Calculated properties

compound; symmetry; theory; mean distance from the Br site to its 8 nearest neighbours [Å]
Bi4NO4Br; C2/m; PBEsol; 3.188